{"formula": "LiPd2", "sg": "Fd-3m", "case": "gold substituting for lithium (Au_Li), sublattice concentration 1/8", "xc": "r2SCAN", "electronic density of states near the Fermi level (within about 0.4 eV) [states/eV per atom]": 0.463}
{"formula": "ZrPt4Hg2Au2", "sg": "Imm2", "xc": "PBEsol", "electronic density of states near the Fermi level (within about 0.4 eV) [states/eV per atom]": 0.553}
{"formula": "Ga3Al2N2Sb3", "sg": "Cm", "xc": "HSE06", "electronic density of states near the Fermi level (within about 0.4 eV) [states/eV per atom]": 0.082}
{"formula": "SnSi6C2Ge5", "sg": "R3m", "case": "Ga substituting for Si (site 5 of 6), 1 in 18", "xc": "HSE06", "electronic density of states near the Fermi level (within about 0.4 eV) [states/eV per atom]": 0.070}
{"formula": "CoNi3Al2", "sg": "P4mm", "case": "neutral aluminum-on-nickel antisite defect (Al_Ni) (site 1 of 3), cell size N_atoms = 24", "xc": "SCAN", "electronic density of states near the Fermi level (within about 0.4 eV) [states/eV per atom]": 0.507, "electron spin polarization in an energy window around EF [%]": -5.32, "largest local spin magnetic moment μ_spin [μB]": 1.536}
{"formula": "Ru2NiCu", "sg": "P4/mmm", "case": "iron substituting for copper (Fe_Cu), sublattice concentration 1/9", "xc": "r²SCAN+rVV10", "electronic density of states near the Fermi level (within about 0.4 eV) [states/eV per atom]": 1.142, "electron spin polarization in an energy window around EF [%]": 3.41, "largest local spin magnetic moment μ_spin [μB]": 2.852}
{"formula": "Au3Cu", "sg": "Pm-3m", "case": "Hf substituting for Cu, 1 in 8", "xc": "HSE06", "electronic density of states near the Fermi level (within about 0.4 eV) [states/eV per atom]": 0.299}
{"formula": "Ca2MgZnBi4", "sg": "C2", "case": "gallium substituting for zinc (Ga_Zn), sublattice concentration 1/4", "xc": "BLYP", "electronic density of states near the Fermi level (within about 0.4 eV) [states/eV per atom]": 0.232}